Formula; Symmetry; System; Theory; Remark; Density of states within about 0.2 eV of the Fermi level [states/eV per atom]
SrMgPd2; R-3m; (10-10) surface, 7.8 Å film; PBEsol; doubtful; 0.543